Simulation summary

We ran PBEsol on randomly placed interstitial C atoms in Al3Ti (space group I4/mmm) (D022 structure, 6.2 per 100 lattice sites) and found that its shortest distance from C to the nearest C is 2.82 Å, its shortest distance from C to the nearest Ti is 1.98 Å, its shortest distance from C to the nearest Al is 1.95 Å, its shortest distance from Ti to the nearest Ti is 3.65 Å, its shortest distance from Ti to the nearest Al is 2.63 Å and its shortest distance from Al to the nearest Al is 2.66 Å.